| formula | symmetry | case | functional | remark | result |
|---|---|---|---|---|---|
| ZnNiSi2O6 | C2/c | (010) surface | r2SCAN+U | - | ionization potential 7.20 eV |
| ordered Mg$_{0.25}$Hg$_{0.75}$Se | P$\bar{4}$3m | Tc substituting for Hg | r2SCAN+rVV10, against HSE06's band edges | - | defect's deepest level, from the nearer band edge 0.31 eV |
| Pt3Cd7 | R3 | - | r2SCAN meta-GGA | - | bulk modulus 60 GPa |
| Sc$_7$O$_6$N$_2$ | P$\bar{1}$ | - | r2SCAN meta-GGA | - | shear modulus 123 GPa; Young's modulus 299 GPa |
| Si$_{12}$B$_{13}$O$_{24}$N$_{13}$ | P$\bar{6}$ | - | r2SCAN meta-GGA | - | density 2.22 g/cm³; energy above competing phases 20 meV/atom; cohesive energy 6.62 eV/atom |
| Ti$_6$CN$_5$ | C2/m | (131) face | RPBE | on (131), N next to Ti, H to N | energy of NH3's fragments side by side in RPBE 0.49 eV |
| SrRh$_3$O$_6$ (strontium rhodium oxide) | Pnma | - | r2SCAN meta-GGA | - | density 7.02 g/cm³; energy above competing phases 3 meV/atom; cohesive energy 4.94 eV/atom; states at Fermi level 0.36 per eV per atom |
| LuTi$_5$Pt$_5$AuGe$_6$ | Pmm2 | - | r2SCAN meta-GGA | - | volume 18.2 Å³/atom |
| Ba16HgPt7O24 | P2/m | no spin | HSE06 hybrid DFT | - | calculated band gap 1.27 eV |
| Cs$_6$Ag$_3$Ta$_2$SbTe$_8$Se$_4$ | Fddd | - | r2SCAN+rVV10 | - | formation energy -0.83 eV/atom |
| AcTa$_3$O$_9$ (actinium tantalum oxide) | Pnma | (100) face | r2SCAN meta-GGA | - | surface energy 1.21 J/m2 |
| Sc$_5$GeS$_5$ | C2/m | - | r2SCAN meta-GGA | - | magnetic moment 0.00 μB/atom |
| ScNi2P2 | I4/mmm | - | r2SCAN meta-GGA | - | magnetic moment 0.00 μB/atom |
| AuGe$_7$V$_{16}$O$_{48}$ | P1 | - | HSE06 hybrid DFT | - | density 5.17 g/cm³; energy above competing phases 82 meV/atom |
| indium monoxide (InO) | I4/mmm | - | r2SCAN meta-GGA | - | electronic permittivity by r2SCAN 5.33 |
| NaYRu$_3$Si$_3$ (sodium yttrium ruthenium silicide) | P4/nmm | - | r2SCAN meta-GGA | - | mean surface energy of the equilibrium shape 0.58 J/m²; share of the equilibrium shape on its main form of face 81 %; flatness of the equilibrium shape 7.71; elongation of the equilibrium shape 1; sphericity of the equilibrium shape 0.50; formation energy of a 5 nm particle -0.599 eV per atom |